First-principles data

HSE06 run on C in place of O in a stack of (010) monoclinic HfO2 between (001) TiN electrodes, d = 2.2 Å from the electrode's outermost plane, interface 1, 3 Hf + 1 Ti coordination, 9.4×10¹³ cm^-2 (remark: one site in one model; includes another atom's leaving its site; includes a wider rearrangement of the stack; not checked against measurements) finished: defect formation energy at the Fermi energy of the electrode relative to graphite and O2 molecules = 4.58 eV